{"formula": "hexagonal Laves phase MoBe2", "case": "structure optimized with r2SCAN", "xc": "r2SCAN+SOC", "G/A (ballistic) across (0001) [×10¹⁵ S/m²]": 0.570, "G/A (ballistic) across (10-10) [×10¹⁵ S/m²]": 0.415, "G/A (ballistic) across (11-20) [×10¹⁵ S/m²]": 0.424, "G/A (ballistic) across (10-11) [×10¹⁵ S/m²]": 0.453}
{"formula": "gaseous HfCl⁺", "case": "singlet, cation of: hafnium monochloride", "xc": "ωB97X-D3(BJ)", "hafnium–chlorine distance [Å]": 2.205}
{"formula": "TiN/Al0.67Sc0.33N/TiN stack in short circuit ((0001)-oriented wurtzite film, N-terminated (111) electrodes)", "case": "8 cation monolayers, alloy ordered with zigzag chains of the minor cation, misfit taken up by straining the rocksalt TiN, atomically abrupt interfaces, no domain walls, numbering starts at the interface with negative polarization charge", "xc": "r2SCAN+rVV10", "remark": "not checked against measurements; the electrode is strained by up to 5.6%", "layer-projected DOS at the Fermi energy, cation layer 7 [per eV per cation]": 0.0013, "layer-projected DOS at the Fermi energy, cation layer 8 [per eV per cation]": 0.0041}
{"formula": "amorphous ternary oxide containing gallium and zinc in a mole ratio of 5 to 1", "case": "O atom (bonded to 3 Ga; 2.96 Å from the defect) at an O vacancy holding two H (charge +2; as one H on metal and a hydroxyl; the missing O was bonded to 3 Ga; nearest metals Ga at 1.8 Å, Ga at 1.9 Å, Ga at 2.2 Å, Ga at 3.4 Å and Ga at 3.7 Å)", "xc": "HSE06 on r2SCAN geometries", "remark": "such values missed their lab check; a learned potential made the glass", "electric quadrupole coupling constant C_Q of the O-17 nucleus [MHz]": 4.31}
{"formula": "gaseous RuCl2(CO)", "case": "name: carbonyldichlororuthenium", "xc": "ωB97M-V without VV10//ωB97X-D3(BJ)", "remark": "not checked against measurements", "mean electronic polarisability at zero frequency [Å^3]": 12.1}
{"formula": "hydroxylated α-cristobalite SiO2(101) (single silanols, 4.9 OH/nm²)", "case": "In atom (in C5H14InO; bonded to 2 C and O, and to O of the surface) of reacted InMe2(OiPr) (turned into C5H14InO (with H from the slab, on O)), θ = 0.61 nm⁻²", "xc": "r2SCAN+rVV10", "remark": "other products may be lower", "shortest In-C bond distance [Å]": 2.14, "distance from In to its farthest bonded C neighbor [Å]": 2.15, "In-O bond distance [Å]": 2.35, "adsorbate–surface In–O bond length [Å]": 2.06, "vertical distance above the highest heavy atom of the adsorbate-free surface [Å]": 1.7}
{"formula": "aqueous [Ru(C2H3N3)(H2O)5]²⁺", "case": "octahedral, singlet, ligand bound by 1 ring N, protonated at ring N; ligand, in any protonation state: 1,2,4-triazole", "xc": "ωB97M-V/SMD//B3LYP-D4 with no outer waters", "WBI(Ru–N_ring)": 0.47, "minimum ruthenium–water Wiberg bond index": 0.24, "highest WBI among the Ru–H2O bonds": 0.30}
{"formula": "otherwise clean silicon (001) surface with 2×1 periodicity and a single germanium atom immediately below the reaction site", "case": "reaction PH2* → PH* + H* (decomposition of an adsorbed fragment; the group's H moves to a surface Si atom that is two bonds from its site, and its P atom bonds to a surface Si atom that is bonded to its site) at the two atoms of one dimer (Si-PH2 and Si-H), 2.36 nm² surface cell", "xc": "r2SCAN+rVV10", "remark": "this method missed its lab check on barriers; a bare dimer is flat rather than buckled in some state", "activation energy Ea [eV]": 0.83, "reverse activation barrier Ea(rev) [eV]": 0.97}
{"formula": "4H-SiC", "case": "substitutional tungsten on the silicon site, 4H polytype, charge +2, on the Si site with 4 C at 1.88 to 1.89 Å, atom: W with 4 C at 1.96 Å, part of the defect", "xc": "PBEsol ΔSCF on r2SCAN geometries", "remark": "such values missed their lab check, which had only other elements", "W 4f core-level binding energy shift relative to interstitial W in charge state 0 [eV]": 3.70}
{"formula": "B- and P-doped silica glass with B:P:Si = 3:2:14 (simulated as Si28B6P4O75)", "case": "one CH4 molecule", "xc": "r2SCAN+rVV10", "remark": "not checked against measurements; the glass is a bond-switching model; in some cells counted from a lower form of the glass, or the gas only turns or shifts at the saddle", "median Ea for permeation (highest transition state on the easiest route through the glass vs. the free gas, n = 5 cells) [eV]": 1.26, "permeation barrier height ΔE‡ + ΔZPE (highest point of the easiest path through the glass minus the free gas, median of 5 cells) [eV]": 1.41, "median of ETS − E_min for diffusion over 5 cells (TS: highest point of the easiest path through the glass, min: lowest-energy site) [eV]": 1.49, "E_diff incl. ZPE (top of easiest path through the glass vs. lowest site, median of 5 cells) [eV]": 1.57}
{"formula": "CoCl2⁻ + C2H4⁺ ion-pair channel of gas-phase CoCl2(C2H4) under electron impact", "xc": "PBE0-D3(BJ)//ωB97X-D3(BJ)", "remark": "not checked against measurements", "Eth (thermochemical, 0 K) [eV]": 8.39}
{"formula": "gaseous GeH2Br2", "case": "name: dibromogermane", "xc": "ωB97X-D3(BJ)", "Ge–H distance (center to ligand) [Å]": 1.524, "Ge–Br distance (center to ligand) [Å]": 2.283, "Br–Ge–Br interatomic angle [°]": 108, "bond angle ∠(Br–Ge–H) [°]": 108, "H–Ge–H interatomic angle [°]": 115}